First-principles data

PET-OMat-S (machine-learned potential) run on cubic Nb3TaC4 (Pm-3m) finished: G_H = 159.0 GPa, Hill-averaged Young's modulus = 403.6 GPa, highest zone-center phonon frequency of the computed cell = 552.9 1/cm, ΔE_mix vs. Fm-3m TaC and Fm-3m NbC = -1.692 meV per atom
SevenNet-l3i5 (machine-learned potential) run on cubic NiTiSi (F-43m) finished: G_H = 55.05 GPa, Hill-averaged Young's modulus = 150.5 GPa, C11 = 255.3 GPa, C12 = 155.3 GPa, C44 = 58.71 GPa, Poisson's ratio ν_H in the Hill approximation = 0.367